{"formula": "bare NiAl(110)", "case": "surface Al atom (bonded to 6 Ni and 4 Al, and to O of the adsorbate; 0.1 Å above the adsorbate-free surface's top heavy atom; one of 2 alike) beside intact adsorbed HCHO, coverage 1.08 per nm²", "xc": "r2SCAN+rVV10", "shortest Al–Ni bond length [Å]": 2.44, "maximum Al–Ni bond length [Å]": 2.75, "minimum Al–Al bond length [Å]": 2.79, "maximum Al–Al bond length [Å]": 2.98, "length of the Al-O bond to the adsorbed species [Å]": 1.91}